Simulation summary

Mo (Im-3m), randomly distributed Sb_Mo substitutional defects, 12.0 defects per 100 lattice sites
functional: GGA-PBEsol
shortest distance from Sb to the nearest Sb: 2.87 Å
shortest distance from Sb to the nearest Mo: 2.66 Å
shortest distance from Mo to the nearest Mo: 2.54 Å